Computed values

r2SCAN+rVV10 gives C (0001) (graphite structure) covered by Ir (111) an interface distance d_int of 3.49 Å.